First-principles data

compound & space group & case & method & quadrupole coupling eQVzz/h of ²⁷Al [MHz] & field-gradient asymmetry η & net spin on the atom (in its Voronoi cell) [electrons] & net p spin on the atom (in its PAW sphere) [electrons] & net d spin on the atom (in its PAW sphere) [electrons] \\
\hline
wurtzite aluminum nitride & P63mc & Al-site Ir, charge -2, spin 1, about C3v symmetry, nucleus: Al with 4 N at 1.84 to 1.92 Å, 2.76 Å from the atom with the most spin, mean of 3 alike & HSE06 hybrid DFT & -4.71 & 0.88 & 0.017 & 0.001 & 0.004 \\